DFT results

The (11-20) surface plane of cesium hexafluoroplatinate(IV) (P-3m1, #164) (t_film = 6.2 Å) was studied in PET-MAD-S 1.6 (machine-learned potential), where its surface energy γ equals 0.37 J/m2.
a Zn2Cd3S2Te3(100) slab (Imm2, #44) (t_film = 8.6 Å) was studied in HSE06 hybrid DFT, where its surface energy γ equals 0.25 J/m2.
Within r²SCAN+SOC, a TiZrSi(001) slab (I4/mmm, #139) (t_film = 7.3 Å) is found to have a surface energy γ of 1.81 J/m2.
Within r2SCAN meta-GGA, an InZnAgTe3(010) slab (Cm, #8) (t_film = 4.5 Å) is found to have a surface energy γ of 0.24 J/m2.
Within PET-OMat-S (machine-learned potential), a CuLa6Se5(010) slab (C2/m, #12) (t_film = 6.4 Å) is found to have a surface energy γ of 0.80 J/m2.
The (100) surface of DyIr2Si2 (I4/mmm) (4.0 Å film) was studied in PET-OMat-S (machine-learned potential), where its surface energy γ equals 1.92 J/m2.
a Ga5Mg(100) slab (C2/m, #12) (t_film = 9.1 Å) was studied in HSE06 hybrid DFT (remark: doubtful: it includes the strain energy of another functional's geometry), where its surface energy γ equals 0.57 J/m2.
The (11-20) surface of NbCuSe2 (P63mc) (8.8 Å film) was studied in BEEF-vdW (remark: doubtful: it includes the strain energy of another functional's geometry), where its surface energy γ equals 0.94 J/m2.
an AlGa3PSb3(11-20) slab (P3m1, #156) (t_film = 4.2 Å) was studied in DFT-LDA (remark: doubtful: it includes the strain energy of another functional's geometry), where its surface energy γ equals 0.56 J/m2.
a W3Ta4Ti4(110) slab (C2/m, #12) (t_film = 13.4 Å) was studied in PET-OMat-S (machine-learned potential), where its surface energy γ equals 2.34 J/m2.
The (100) surface of PdZrSb2 (P4/nmm) (4.2 Å film) was studied in DFT (PBEsol), where its surface energy γ equals 0.87 J/m2.
Within DFT (PBEsol), a V2AlTiC4(010) slab (C2/m, #12) (t_film = 4.4 Å) (remark: doubtful: the cells may differ in a second way, such as a distortion that only some of them made, so their differences needn't come from the stated change) is found to have a surface energy γ of 3.42 J/m2.